Calculated properties

Ba3SiSe5 (space group I4/mcm) | DFT (PBEsol) | Debye temperature derived from elastic moduli 219.9 K
Lu2Ni2Ga (space group Immm) | DFT (PBEsol) | Debye temperature derived from elastic moduli 268.6 K
Ti4AuAg (space group Cmmm) | DFT (PBEsol) | Debye temperature derived from elastic moduli 322.9 K
Ti2HgCl4 (space group C2/m) | DFT (LDA) | Debye temperature derived from elastic moduli 208.3 K
MoTi3Si4 (space group Pmm2) | DFT (PBEsol) | Debye temperature derived from elastic moduli 540.7 K
RbNa2P (space group Pmmn) | AM05 | Debye temperature derived from elastic moduli 215.3 K
TiHfNiAu (space group P4mm) | DFT (PBEsol) | Debye temperature derived from elastic moduli 310.0 K
ordered In0.5Ga0.25Al0.25Sb (space group Amm2) | PET-OMAD-S (machine-learned potential) | Debye temperature derived from elastic moduli 218.1 K
HfRh2Pt (space group P4/mmm) | hybrid DFT (HSE06) | Debye temperature derived from elastic moduli 403.9 K
Hf2WPd (space group P4/mmm) | hybrid DFT (HSE06) | Debye temperature derived from elastic moduli 257.0 K
K2SnH6 (space group P-3m1) | DFT (LDA) | Debye temperature derived from elastic moduli 339.9 K
InAl4P5 (space group Imm2) | PET-OMat-S (machine-learned potential) | Debye temperature derived from elastic moduli 460.7 K